At the r²SCAN level, WMoO6 [Pmn21] (remark: doubtful: it includes the strain energy of another functional's geometry) shows a formation energy of -2.14 eV per atom.

At the GGA-PBEsol level, In$_2$Sc$_3$YP$_3$N$_3$ [C2/m, #12] shows a formation energy of -0.86 eV per atom.

At the GGA-PBEsol level, calcite-type InBO$_3$ [R-3c, #167] (remark: doubtful: it includes the strain energy of another functional's geometry) shows a formation energy of -2.13 eV per atom.

At the PET-OMat-S (machine-learned potential) level, LaGeSn [I-4m2] shows a formation energy of -0.60 eV per atom.

At the revTPSS level, Al$_2$Sc$_2$YN$_5$ [C2/m, #12] (remark: doubtful: it includes the strain energy of another functional's geometry) shows a formation energy of -1.49 eV per atom.

At the GGA-PBE level, NiFeCeSi [Cmcm, #63] shows a formation energy of -0.56 eV per atom.

At the GGA-PBE level, Al$_2$NP [P3m1, #156] shows a formation energy of -0.68 eV per atom.

At the PET-OMat-S (machine-learned potential) level, ordered Ta$_{0.25}$Nb$_{0.75}$N [Pmm2, #25] shows a formation energy of -1.16 eV per atom.

At the PBE+D3 level, monoclinic Cd3SSeTe [#8] (remark: doubtful: it includes the strain energy of another functional's geometry) shows a formation energy of -0.57 eV per atom.

At the PW91 level, HgCdSTe [P3m1, #156] (remark: doubtful: it includes the strain energy of another functional's geometry) shows a formation energy of -0.30 eV per atom.

According to GGA-PBEsol, Zn4TiSiO8 [F-43m] has a formation energy of -2.05 eV per atom.

At the GGA-PBE level, BiPdRbCsAs [Amm2, #38] shows a formation energy of -0.45 eV per atom.

At the PBE+D3(BJ) level, a sheet of MoSeTe [Pm] (1 layer) shows a formation energy of -0.25 eV per atom.

According to PET-OMat-S (machine-learned potential), Li$_3$Cl$_2$Br [P3m1, #156] has a formation energy of -1.88 eV per atom.

According to optB88-vdW, PtNi$_4$La [Cmmm, #65] has a formation energy of -0.50 eV per atom.

According to GGA-PBEsol, NiPdGeSi [P2$_1$/m, #11] has a formation energy of -0.51 eV per atom.